Computed values

## hexagonal BaAu2 (P6/mmm, #191), keeping the BaCu2 lattice
PBEsol results
average DOS within approximately ±0.2 eV of the Fermi level: 0.457 states/eV per atom
mean Fermi velocity ⟨v_F⟩: 5.893 10⁵ m/s

## tetragonal CaY2InN (P4/mmm, #123)
rSCAN results
average DOS within approximately ±0.2 eV of the Fermi level: 0.131 states/eV per atom

## rhombohedral V2Cu2C (R-3m, #166)
rMS-RPBEl results
average DOS within approximately ±0.2 eV of the Fermi level: 0.760 states/eV per atom

## Ba2SnGe (Amm2)
vdW-DF3-opt2 results
average DOS within approximately ±0.2 eV of the Fermi level: 0.388 states/eV per atom
mean Fermi velocity ⟨v_F⟩: 3.103 10⁵ m/s

## tetragonal ZrNiGe (P4/nmm, #129)
PBEsol results
average DOS within approximately ±0.2 eV of the Fermi level: 0.519 states/eV per atom
modulus of rigidity (Hill average): 84.31 GPa
VRH Young's modulus: 215.0 GPa
elastic constant C11: 248.1 GPa
elastic constant C12: 97.85 GPa
elastic constant C13: 114.4 GPa

## cubic In4LaY (F-43m, #216)
PBEsol results
average DOS within approximately ±0.2 eV of the Fermi level: 0.575 states/eV per atom
modulus of rigidity (Hill average): 33.44 GPa
VRH Young's modulus: 85.67 GPa
elastic constant C11: 115.0 GPa
elastic constant C12: 40.21 GPa
elastic constant C44: 31.03 GPa

## HfPd2In (Fm-3m)
PBEsol results
average DOS within approximately ±0.2 eV of the Fermi level: 0.580 states/eV per atom
mean Fermi velocity ⟨v_F⟩: 4.606 10⁵ m/s
modulus of rigidity (Hill average): 40.57 GPa
VRH Young's modulus: 112.5 GPa
elastic constant C11: 186.0 GPa
elastic constant C12: 154.8 GPa

## orthorhombic ScGe (Cmcm, #63)
PBEsol results
average DOS within approximately ±0.2 eV of the Fermi level: 0.502 states/eV per atom
mean Fermi velocity ⟨v_F⟩: 4.491 10⁵ m/s
directionally averaged bare plasma frequency: 3.886 eV
orientationally averaged ρλ figure of merit: 15.59 10⁻¹⁶ Ω m²

## tetragonal Ti3Au (P4/mmm, #123)
TPSS results
average DOS within approximately ±0.2 eV of the Fermi level: 1.060 states/eV per atom
mean Fermi velocity ⟨v_F⟩: 1.933 10⁵ m/s

## tetragonal NiAu2 (I4/mmm, #139)
BEEF-vdW results
remark: doubtful: the average over energy may be far from the value at the Fermi level itself, and can even change the other way
average DOS within approximately ±0.2 eV of the Fermi level: 0.907 states/eV per atom
mean Fermi velocity ⟨v_F⟩: 3.291 10⁵ m/s

## tetragonal Ge3Si2C (I-4m2, #119), biaxially strained by +0.5% in the (001) plane
LDA results
average DOS within approximately ±0.2 eV of the Fermi level: 0.039 states/eV per atom

## tetragonal TiNiSi (P4/nmm, #129), keeping the ZrNiSi lattice
HSE06 results
average DOS within approximately ±0.2 eV of the Fermi level: 0.355 states/eV per atom

## cubic RhCo7 (Fm-3m, #225)
PBEsol results
average DOS within approximately ±0.2 eV of the Fermi level: 1.264 states/eV per atom
spin polarisation near the Fermi level: -56.08 %
modulus of rigidity (Hill average): 116.7 GPa
VRH Young's modulus: 300.5 GPa
elastic constant C11: 329.5 GPa
elastic constant C12: 189.0 GPa

## tetragonal TiPd (P4/nmm, #129)
GAM results
remark: doubtful: it relaxed to a cell whose proportions differ from the given one's by over 8%
average DOS within approximately ±0.2 eV of the Fermi level: 0.976 states/eV per atom
mean Fermi velocity ⟨v_F⟩: 2.215 10⁵ m/s

## cubic ZrCu2Ga (Fm-3m, #225), -2.25% uniaxial strain parallel to [111]
HSE06 results
average DOS within approximately ±0.2 eV of the Fermi level: 0.241 states/eV per atom
mean Fermi velocity ⟨v_F⟩: 9.126 10⁵ m/s
strain-induced change in total energy: 4.471 meV atom⁻¹
uniaxial stress σ (positive in tension): -4.543 GPa

## orthorhombic ScPdGa (Cmcm, #63)
LDA results
average DOS within approximately ±0.2 eV of the Fermi level: 0.432 states/eV per atom

## orthorhombic Ti2TaGe2Si4 (C222, #21)
r²SCAN results
average DOS within approximately ±0.2 eV of the Fermi level: 0.283 states/eV per atom

## tetragonal Hf2MoAu (P4/mmm, #123)
TPSS results
average DOS within approximately ±0.2 eV of the Fermi level: 0.759 states/eV per atom
mean Fermi velocity ⟨v_F⟩: 4.178 10⁵ m/s

## hexagonal YPdP (P6_3/mmc, #194), biaxially strained by +2% in the (0001) plane
HISS results
remark: doubtful: the k-mesh, or the interpolation on it, may be too coarse
average DOS within approximately ±0.2 eV of the Fermi level: 0.221 states/eV per atom

## Co2Ni2GePb (P4mm)
AM05 results
average DOS within approximately ±0.2 eV of the Fermi level: 1.215 states/eV per atom
spin polarisation near the Fermi level: -55.60 %
largest on-site spin moment: 0.922 Bohr magnetons

## cubic Ta3W5 (Im-3m, #229)
optB86b-vdW results
average DOS within approximately ±0.2 eV of the Fermi level: 0.487 states/eV per atom

## rhombohedral CaZrBi2 (R-3m, #166), +2.4% [1-100] uniaxial strain, lateral dimensions fixed
HSE06 results
average DOS within approximately ±0.2 eV of the Fermi level: 0.179 states/eV per atom
mean Fermi velocity ⟨v_F⟩: 6.177 10⁵ m/s
strain-induced change in total energy: 4.469 meV atom⁻¹
uniaxial stress σ (positive in tension): 2.000 GPa

## cubic BaPt4Cd (F-43m, #216), biaxially strained by -1% in the (001) plane
HSE06 results
average DOS within approximately ±0.2 eV of the Fermi level: 0.471 states/eV per atom
strain-induced change in total energy: 2.192 meV atom⁻¹
average in-plane stress (tensile positive): -1.904 GPa

## cubic MgPdCuGa (F-43m, #216), keeping the MgPdCuSi lattice
LDA results
average DOS within approximately ±0.2 eV of the Fermi level: 0.283 states/eV per atom
mean Fermi velocity ⟨v_F⟩: 11.18 10⁵ m/s

## monoclinic PdPtAuCu2 (Cm, #8), P = 5 GPa
PBEsol results
average DOS within approximately ±0.2 eV of the Fermi level: 0.450 states/eV per atom

## rhombohedral Ba2Pt (R-3m, #166)
r²SCAN results
average DOS within approximately ±0.2 eV of the Fermi level: 0.513 states/eV per atom
mean Fermi velocity ⟨v_F⟩: 4.489 10⁵ m/s
directionally averaged bare plasma frequency: 2.592 eV
intraband plasma energy for polarisation parallel to the basal plane: 2.564 eV
Drude plasma frequency for light polarized along c: 2.647 eV
orientationally averaged ρλ figure of merit: 37.44 10⁻¹⁶ Ω m²

## monoclinic ordered Ga0.8Al0.2 (C2/m, #12)
PBEsol results
average DOS within approximately ±0.2 eV of the Fermi level: 0.395 states/eV per atom
directionally averaged bare plasma frequency: 11.51 eV
orientationally averaged ρλ figure of merit: 5.726 10⁻¹⁶ Ω m²

## PtCu2Al4 (Cmmm)
r²SCAN results
average DOS within approximately ±0.2 eV of the Fermi level: 0.175 states/eV per atom

## tetragonal AuPdSn (P4/nmm, #129), keeping the AuInSn lattice
r²SCAN results
remark: doubtful: a control may not isolate what it is meant to, or may not be quite as described
average DOS within approximately ±0.2 eV of the Fermi level: 0.618 states/eV per atom
directionally averaged bare plasma frequency: 5.503 eV
intraband plasma energy for polarisation parallel to the basal plane: 5.582 eV
Drude plasma frequency for light polarized along c: 5.342 eV
orientationally averaged ρλ figure of merit: 11.24 10⁻¹⁶ Ω m²
ab-plane ρ × λ: 10.53 10⁻¹⁶ Ω m²

## orthorhombic NbW3CN3 (Pmm2, #25)
LDA results
average DOS within approximately ±0.2 eV of the Fermi level: 0.379 states/eV per atom

## tetragonal TaIrCoAl (P4mm, #99)
MS-B86bl results
average DOS within approximately ±0.2 eV of the Fermi level: 0.572 states/eV per atom
mean Fermi velocity ⟨v_F⟩: 4.922 10⁵ m/s

## rhombohedral GeSi8C (R3m, #160), keeping the SnSi8C lattice
BEEF-vdW results
average DOS within approximately ±0.2 eV of the Fermi level: 0.043 states/eV per atom